DFT results

* 3C-SiC (space group F-43m), vacancy of C, 3C polytype, charge +1, spin 1/2, about Cs symmetry, nucleus: Si with 4 C at 1.87 to 1.88 Å, 4.5 Å from the atom with the most spin, mean of 4 alike: DFT-HSE06 (remark: the isotropic part lacks core polarization) ²⁹Si A-tensor principal component of least magnitude -9.58 MHz, middle principal silicon-29 HFC value by magnitude -10.1 MHz, silicon-29 hyperfine interaction along the principal axis of strongest coupling -11.5 MHz
* the reaction SiH* → H* + Si* on Si-terminated HfSi(210) (axes b < c < a): rev-vdW-DF2 (remark: this method missed its lab check) intrinsic activation energy of the surface step, from the adsorbed reactant 0.29 eV